DFT results

Crystal  Case  Method  Remark  Result
bare W(110)  reaction Al(iBu)3 → C12H26Al* + H* (by C-H scission; Al(iBu)3 = triisobutylaluminium) at a full inhibitor layer of butanethiol (bound by BuSH → C4H9S* + ½ H2; 6.1 per nm²), 1.48 nm² cell, gas at 10 Pa  transition-state theory on r2SCAN+rVV10  not checked against measurements; from a constrained structure, not a true saddle; with estimated vibrations  Arrhenius activation energy of the reaction from the adsorbed state (250 °C) 4.60 eV; log10 of the prefactor of the reaction from the adsorbed state in s⁻¹ (250 °C) 11.8; log10 of the rate constant of the reaction from the adsorbed state in s⁻¹ (250 °C) -32.5; log10 of the reaction probability per collision (250 °C) -47.9
methylated amorphous SiO2 (a model of SiOCH), with 2.8 Si-CH3 and 1.4 OH per nm²  bis(hexafluoroacetylacetonato)copper adsorbed on a full inhibitor layer of (dimethylamino)trimethylsilane (bound by SiMe3(NMe2) + H* → SiC3H9* + C2H7N; 0.7 per nm²), 1.45 nm² cell, gas at 10 Pa  transition-state theory on r2SCAN+rVV10  not checked against measurements; crowded by its periodic images; one patch of a glass that a learned potential made; the slab may have a lower form; with estimated vibrations  log10 of the equilibrium fractional coverage by the intact molecule, ignoring reactions (250 °C) -5.7
bare (100) face of TiN  reaction C6H9* + H2 → BuCCH + H* at a full inhibitor layer of 1-hexyne (bound by BuCCH → C6H9* + ½ H2; 5.6 per nm²), 1.78 nm² of surface per supercell  RPBE//r2SCAN+rVV10  r2SCAN+rVV10 missed its lab check on layers' densities and losses  activation barrier (from the adsorbed state) 0.82 eV; transition-state energy (relative to the separated reactants) 0.89 eV; reaction energy (from the separated reactants to the adsorbed products) 0.88 eV; reaction energy (from the separated reactants to the separated products) -0.07 eV; reaction energy (from the separated reactants to the separated products, with the surface annealed) -0.84 eV; desorption energy of the gaseous product -0.96 eV
chlorinated monoclinic HfO₂(1̄11) surface with 2.3 terminal and 6.9 bridging Cl atoms per nm²  reaction Cl* + HfCp(NMe2)3 → NMe2* + Hf(C5H5)Cl(NMe2)2 (HfCp(NMe2)3 = (cyclopentadienyl)tris(dimethylamido)hafnium), 1.31 nm² periodic slab, gas held at 10 Pa  transition-state theory on HSE06-D3(BJ)//r2SCAN+rVV10  r2SCAN+rVV10 missed its lab check on sticking probabilities; includes the strain of a crowded layer  log10 of the net rate per site in s⁻¹, ignoring competing reactions (150 °C) -18.6; log10 of the net rate per site in s⁻¹, ignoring competing reactions (250 °C) -15.9; log10 of the net rate per site in s⁻¹, ignoring competing reactions (350 °C) -14.0; log10 of the net rate per site in s⁻¹, ignoring competing reactions (450 °C) -12.6